rev-vdW-DF2//r2SCAN+rVV10 gives the reaction [C2H5S2]* + Ru(EtCp)2 → EtCp* + [C2H5S2]Ru(EtCp)* (Ru(EtCp)2 = bis(ethylcyclopentadienyl)ruthenium) at a full inhibitor layer of 1,2-ethanedithiol (bound by ethanedithiol → C2H5S2* + ½ H2; 3.4 per nm²), less one molecule per cell, on bare TiN(100) slab (1.78 nm² cell) (remark: not checked against measurements; an unconfirmed saddle; other bonds change too; the reference layer relaxed to a lower form) an energy of the transition state with respect to the separated reactants of 1.23 eV and an E_a from the adsorbed state of 2.27 eV.
r2SCAN+rVV10 gives the reaction Hf(MeCp)2Me2 → C14H19Hf* + H* (by C-H scission; Hf(MeCp)2Me2 = dimethylbis(methylcyclopentadienyl)hafnium) at a full inhibitor layer of bis(dimethylamino)dimethylsilane (bound by SiMe2(NMe2)2 → SiC4H12N* + C2H6N*; 1.3 per nm²), less one molecule per cell, on bare (110) face of tungsten (1.48 nm² cell) (remark: not checked against measurements; a higher saddle may lie on the way) an energy of the transition state with respect to the separated reactants of -1.71 eV, an E_a from the adsorbed state of 0.23 eV and a ΔE‡ shift of the TS level by the inhibitor (inhibited − uninhibited, best site on each) of 0.88 eV.
optB88-vdW//r2SCAN+rVV10 gives the reaction [C4H9S]* + HfCl4 → Cl* + [C4H9S]HfCl3 at a full inhibitor layer of butanethiol (bound by BuSH → C4H9S* + ½ H2; 5.0 per nm²) on Mo(110)-(2×1)-O (0.5 ML, threefold hollow sites) (1.82 nm² cell) (remark: not checked against measurements; from a constrained structure, not a true saddle; the products lie above the transition state; the top may be a constrained point on the way into the layer) an energy of the transition state with respect to the separated reactants of 0.75 eV.
r2SCAN+rVV10 predicts that the reaction [C4H10O3Si]H* + Ru(EtCp)2 → [C4H10O3Si]Ru(EtCp)* + EtCpH (Ru(EtCp)2 = bis(ethylcyclopentadienyl)ruthenium) at a full inhibitor layer of butyltrihydroxysilane (bound by Si(nBu)(OH)3 → SiC4H11O3* + ½ H2; 5.4 per nm²), less one molecule per cell, on bare Cu(111) (1.48 nm² cell) (remark: not checked against measurements; from a constrained structure, not a true saddle; the reference layer relaxed to a lower form) has an energy of the transition state with respect to the separated reactants of 4.22 eV and an E_a from the adsorbed state of 4.78 eV.
rev-vdW-DF2//r2SCAN+rVV10 gives the reaction O-[C3H9Si]* + GaMe3 → O-GaMe2* + [C3H9Si]Me (GaMe3 = trimethylgallium) at a full inhibitor layer of (dimethylamino)trimethylsilane (bound by SiMe3(NMe2) + H* → SiC3H9* + C2H7N; 2.8 per nm²), less one molecule per cell, on amorphous SiO2 with 4.1 OH per nm² (1.45 nm² cell) (remark: not checked against measurements; one patch of a glass that a learned potential made; the slab has a lower form) an energy of the transition state with respect to the separated reactants of 1.72 eV and an E_a from the adsorbed state of 2.20 eV.
rev-vdW-DF2//r2SCAN+rVV10 predicts that the reaction [C6H6N]* + GaCl3 → Cl* + [C6H6N]GaCl2 at a full inhibitor layer of aniline (bound by aniline + OH* → C6H6N* + H2O; 4.2 per nm²) on amorphous HfO2 surface with an OH density of 6.7 nm⁻² (1.19 nm² cell) (remark: not checked against measurements; from a constrained structure, not a true saddle; one patch of a glass that a learned potential made; the top may be a constrained point on the way into the layer) has an energy of the transition state with respect to the separated reactants of 0.02 eV.
r2SCAN+rVV10 predicts that the reaction Ru(acac)3 → C15H20O6Ru* + H* (by C-H scission; Ru(acac)3 = tris(acetylacetonato)ruthenium) on bare (0001) face of ruthenium (1.57 nm² cell) (remark: this method missed its lab check on barriers) has an energy of the transition state with respect to the separated reactants of -3.62 eV.
r2SCAN+rVV10 predicts that the reaction Hf(NO3)4 → Hf(NO3)3* + NO3* on OH-covered wurtzite CoO(0001) (5.7 bridging OH/nm²) as a model for the native oxide on Co (1.40 nm² cell) (remark: this method missed its lab check on barriers; a lower path may exist) has an energy of the transition state with respect to the separated reactants of -2.13 eV.